As2S2Te (I41md) | r2SCAN+D3(BJ) | formation energy per atom -0.01 eV atom⁻¹